At the PBEsol ΔSCF on r2SCAN+rVV10 geometries level, a surface Ru atom (bonded to 9 Ru, and to O of the adsorbate; 1.2 Å below the adsorbate-free surface's top heavy atom) beside reacted SOCl2 (split into OS (on Ru) and 2 × Cl (on Ru)) on Ru(0001)-p(2×2)-O (θ = 1/4, hcp sites) (θ = 0.99 nm⁻²) (remark: other products may be lower) shows a BE(Ru 3d5/2) relative to the Fermi edge with single-line experimental calibration of 279.81 eV and a Ru 3d5/2 BE shift from the substrate signal of -0.18 eV.
According to ωB97M-V/SMD//B3LYP-D4, the aqueous cleavage of the Si-N bond of Si(CH3)2(NH2)-NHSiH3 (a cluster model of SiCN) by HF (3 further explicit waters, etchant at 1 mol/L, associative path) (remark: this method missed its lab check) has an electronic energy of the reactant complex relative to the isolated reactants of -70.6 kJ/mol, an electronic energy of the first transition state (Si-F bond formation) relative to the separated reactants of -47.1 kJ/mol, a relative electronic energy of the first intermediate (adduct, separated reactants = 0) of -98.8 kJ/mol, a TS2 electronic energy (H transfer, vs. free reactants) of -31.4 kJ/mol, an electronic energy of the adduct intermediate IM2 with respect to the separated reactants of -37.9 kJ/mol and an Eel(TS3, Si–N breaking and H transfer) − Eel(separated reactants) of -22.5 kJ/mol.
According to rev-vdW-DF2, solid C10H24Cl2N6Si (SMILES CN(C)C(=N[Si](Cl)(Cl)N=C(N(C)C)N(C)C)N(C)C) (molecular crystal, space group P21/c, Z = 4 in the primitive cell, hypothetical structure based on the Ge analogue) (remark: this method missed its lab check on differences between like compounds; this functional's sublimation energies depend on the pseudopotentials) has a sublimation energy excluding zero-point and thermal contributions of 140.9 kJ/mol, an enthalpy of sublimation at 298 K, estimated as the static sublimation energy minus 2RT of 136.0 kJ/mol, a cohesive energy of the crystal relative to unrelaxed molecules of 152.7 kJ/mol and a negative of the intramolecular strain energy in the crystal of -11.8 kJ/mol.
According to HISS, an O vacancy with added H and F near the interface of amorphous Al2O3 on bixbyite In2O3(001) (0.1 Å into the amorphous Al2O3 from interface 1) (remark: one site in one model; includes a wider rearrangement of the stack; not checked against measurements) has a binding energy (positive if bound) relative to a free H atom and a free F atom (Fermi level at the CBM of bixbyite In2O3) of 7.83 eV.
According to rev-vdW-DF2, the surface reaction Ta(CO)3_ads → Ta(CO)2_ads + CO_ads on Al3Ta(110), Al termination (remark: this method missed its lab check) has a forward activation barrier from the adsorbed reactant of 1.48 eV.
According to r2SCAN ΔSCF, a Ti atom (bonded to 1 O at 1.80 Å and 5 N at 2.08 to 2.27 Å; in the electrode's outer plane) in a stack of a-Al2O3 between two TiN(001) contacts (5.2 extra O/nm²) (remark: atoms' shifts narrowly missed their lab check; one small model of the interface; the stack has a lower, rebuilt form) has a Ti 2p3/2 XPS peak position in binding energy (EF = 0, calibrated to one measured peak) of 455.98 eV and a ΔEB(Ti 2p) relative to the mean line inside the electrode of 0.94 eV.
At the HISS level, a Si dangling bond (backed by two Si and one Ge, a centre of the Pb family) near the interface of SiO2 on Si0.75Ge0.25(001) strained to Si (0.9 Å into the Si0.75Ge0.25 from interface 1) (remark: one site in one model; shallow levels aren't counted) shows a thermodynamically stable charge state for EF at the Si0.75Ge0.25 valence band maximum of 0.00 e and a stable charge state for the Fermi level at the Si0.75Ge0.25 conduction band minimum of -1 e.
At the LAK on r2SCAN geometries level, an O atom (bonded to 2 Ga and 1 Zn; 3.20 Å from the defect) at interstitial H (charge -1; as H on metal; nearest metals Ga at 1.6 Å, In at 2.4 Å, Zn at 2.9 Å, Ga at 2.9 Å and Ga at 3.0 Å) in non-crystalline In–Ga–Zn oxide with [In]:[Ga]:[Zn] = 1:3:6 (remark: such values missed their lab check; a learned potential made the glass; usually not the lowest form at this charge) shows a C_Q(¹⁷O) of 4.63 MHz.
At the PBE0-D3(BJ)//ωB97X-D3(BJ) level, gaseous In(SiH3)3 (name: tris(silyl)indium) (remark: not checked against measurements) shows a vertical ionisation energy (VIE) of 8.63 eV, an adiabatic ionisation energy of 7.87 eV, a vertical electron affinity (VEA) of 1.17 eV, an EA (adiabatic) of 1.48 eV and a negative-ion vertical detachment energy of 2.01 eV.
According to B2GP-PLYP-D3(BJ)//ωB97X-D3(BJ), the gas-phase dissociative ionization e⁻ + SnMe(OMe) → Sn(OMe)⁺ + CH3 + 2 e⁻ (remark: not checked against measurements) has a thermodynamic threshold (T = 0 K) of 8.77 eV.
According to r2SCAN on HSE06 geometries, the N_{i}–N_{C} complex in 4H-silicon carbide (4H polytype, charge +1, spin 1/2, on the quasi-cubic site of C, about Cs symmetry, nucleus: C with 4 Si at 1.86 to 1.89 Å, 2.83 Å from the atom with the most spin, mean of 2 alike) (remark: in a test radical the isotropic part was over 25% off the all-electron value) has a ¹³C Fermi contact term a of 16.0 MHz and an anisotropic ¹³C HFC A_aniso (A∥ = A_iso + 2A_aniso) of 2.85 MHz.
According to ωB97M-V/SMD//B3LYP-D4, the first transition state in the aqueous cleavage of the Si-H bond of Si(SiH3)F2-H (a cluster model of silicon) by HF2⁻ (3 further explicit waters, etchant at 1 mol/L, associative path; at this point: Si-F forms) has a Wiberg bond order between the central Si and the leaving H of 0.88, an IAO atomic charge at the Si centre of 1.32 e, an IAO charge on the leaving H of -0.19 e and a Wiberg bond index of the forming Si–F bond of 0.17.